Simulation summary

Within DFT-r2SCAN, CaLaPdAu (F-43m) is found to have a bulk modulus of 68 GPa.
Within r2SCAN+rVV10, InGa2Cl7 (Pna2_1) is found to have an energy above hull of 0.0 meV/atom, a cohesive energy of 3.14 eV/atom and a density of 3.08 g/cm³.
BaRuZnP (P4/nmm) was studied in DFT-r2SCAN, where its reflectance (450 nm) equals 34 %, its reflectance (550 nm) equals 50 %, its reflectance (633 nm) equals 51 % and its reflectance (650 nm) equals 51 %.
Within r2SCAN shifted to the HSE06 gap, Hg2Mo2O7 (P-1) is found to have a refractive index at long wavelengths of 2.39, an electronic permittivity of 5.72, a refractive index at 589 nm of 2.53, a birefringence at long wavelengths of 0.421, a birefringence at 589 nm of 0.527 and a Abbe number of 12.
Within DFT-r2SCAN, CaFeRuSi2 (I-4m2) is found to have an elastic constant (C11) of 203 GPa, an elastic constant (C12) of 92.4 GPa, an elastic constant (C13) of 83.2 GPa, an elastic constant (C33) of 178 GPa, an elastic constant (C44) of 76.2 GPa and an elastic constant (C66) of 89.0 GPa.
Within r2SCAN+rVV10 shifted to the HSE06 gap, Rb2AgBrCl3 (Amm2) is found to have a refractive index at long wavelengths of 1.94, an electronic permittivity of 3.75, a refractive index at 589 nm of 1.56, a birefringence at long wavelengths of 0.504, a birefringence at 589 nm of 0.117 and an onset of direct absorption at 1 per μm of 1.60 eV.
IrSi3P3 (P21) was studied in DFT-r2SCAN, where its mean electron effective mass equals 0.62 m_e.
Within DFT-r2SCAN, Rh5In2As (Pbam) is found to have a permittivity at 633 nm (ε1) of -7.8 and a permittivity at 633 nm (ε2) of 27.
Sr2P2TeO9 (P-1) was studied in DFT-r2SCAN, where its elastic constant (C44) equals 40.3 GPa, its elastic constant (C55) equals 36.2 GPa, its elastic constant (C66) equals 14.9 GPa, its elastic constant (C14) equals 3.2 GPa, its elastic constant (C15) equals -2.3 GPa and its elastic constant (C16) equals 2.6 GPa.
Ca2CdOsO6 (R3) was studied in DFT-r2SCAN, where its nearest neighbours (Os–O) equals 1.91 Å, its nearest neighbours (Cd–O) equals 2.20 Å and its nearest neighbours (Ca–O) equals 2.27 Å.
Within DFT-r2SCAN, Ag8Zn (I4/mmm) is found to have a states at the Fermi level per eV per atom of its element (Ag 4d) of 0.041 and a states at the Fermi level per eV per atom of its element (Zn 3d) of 0.004.
Within DFT-r2SCAN, YNiRh4Ga2 (P4/mmm) is found to have a states at the Fermi level of 0.25 per eV per atom.